DFT results

compound; space group; method; hole effective mass (harmonic mean over directions) [m_e]
magnesium cadmium zinc sulfide Mg2CdZnS4; Cm; r2SCAN+D3(BJ)-ATM; 0.758